Simulation summary

We ran ωB97M-V//r²SCAN+rVV10 on the reaction PH2(tBu) → C4H10P* + H* (by P-H scission, with the H going to the surface's O, opening one of the surface's Si-O bonds; PH2(tBu) = (tert-butyl)phosphine) on methylated amorphous SiO2 (a model of SiOCH), with 2.8 Si-CH3 and 1.4 OH per nm² (1.45 nm² cell) (remark: r2SCAN+rVV10 missed its lab check on barriers; one patch of a glass that a learned potential made; the slab may have a lower form) and found that its ΔE‡ (from the adsorbed state) is 3.13 eV and its transition-state level, with the zero of energy at the separated reactants is 2.45 eV.

When the etch step (*Si)SiHCl2 + HCl(g) → *SiH + SiHCl3(g) (HCl breaking the last Si-Si back bond) on H-terminated Si(111) (one H per surface Si atom) (1.15 nm² supercell) is calculated with HSE06-D3(BJ)//r²SCAN+rVV10 with a ωB97M-V cluster correction (remark: r2SCAN+rVV10 missed its lab check on barriers), the intrinsic activation barrier (referenced to the adsorbed reactants) is 1.80 eV, the transition-state energy minus the sum of the isolated reactant energies is 1.59 eV, the E(TS) − E(adsorbed products) is 2.46 eV and the ΔE_overall (maximum of later-state minus earlier-state energy, incl. desorption) is 1.80 eV.